Computed values

- non-crystalline In-Ga oxide of metal composition In:Ga = 1:1, Ga atom (bonded to 5 O at 1.85 to 2.35 Å), defect-free, quenched sample 2: r2SCAN with semicore states (remark: such values missed their lab check; a learned potential made the glass) quadrupole coupling C_Q of ⁷¹Ga -25.8 MHz
- rutile-type TiO<sub>2</sub> incorporating 3 Sc on the Ti sublattice and 1 Sc in the interstices per 16 formula units, lowest arrangement found, stress-free, space group P1, the ideal rutile cell's axes a ≤ b: LDA (remark: not checked against measurements; the rutile cell can't hold a distortion that may lower it; undoped rutile TiO2 comes out much too soft; includes local shifts around the defects) mean polar displacement of Ti along a 0.011 Å, mean polar displacement of Ti along b 0.008 Å, mean polar displacement of Ti along c 0.025 Å, ionic polarization from formal charges 3.7 μC/cm²
- O impurity at the Σ5 (310)[001] symmetric tilt grain boundary in face-centered cubic Cu, most stable interstitial site, one solute atom per 0.81 nm²: r²SCAN (remark: this method missed its lab check) segregation energy from an interstitial site in bulk Cu (negative if bound) -1.06 eV
- dried non-crystalline SiO<sub>2</sub> with strained, surface-exposed Si and free OH at an areal density of 1.4 nm⁻², O atom (in CH3O3S; bonded to S; one of 2 alike) of reacted MeSO3H (split into CH3O3S (on Si) and H (on O)), coverage 0.69 per nm²: r2SCAN on r2SCAN+rVV10 geometries (remark: one small patch, and a learned potential made the glass; the surface is metastable, as it has a lower form; other products may be lower) Bader charge of O (ground state) -1.31 e, Bader charge of O (with the core hole, counting its charge) -0.72 e, adsorbate's gain of Bader electrons with the core hole (which overstates the charge transfer) 0.08, range of the initial-state O 1s shifts over the like atoms (highest less lowest) 0.13 eV